compound, symmetry, case, theory, remark, highest phonon wavenumber at q = 0 (without LO–TO splitting) [cm-1]
cubic AuCs2F6K, #225, -, HSE06 hybrid DFT, "doubtful: the cells may be in different spin or electronic states, so their differences needn't come from the stated change; without LO-TO splitting", 464
monoclinic Ag2Br2Cl2Hg, #5, -, r2SCAN meta-GGA, without LO-TO splitting, 217
tetragonal Co2P2Y, #139, "-2.4% biaxial strain in the (100) plane, other dimensions held", DFT (PBEsol), without LO-TO splitting, 452
trigonal IrLiTe2, #164, +4.5% shear strain between [11-20] and [1-100], DFT (PBEsol), without LO-TO splitting, 308
trigonal F6FeLi, #149, -, r2SCAN meta-GGA, without LO-TO splitting, 683
inverse Heusler AlCoTi2, -, -, DFT (PBEsol), without LO-TO splitting, 343
orthorhombic Hf2SnZn2, #65, -, HSE03, without LO-TO splitting, 247
WC-type SeZr, -, -, r2SCAN meta-GGA, without LO-TO splitting, 235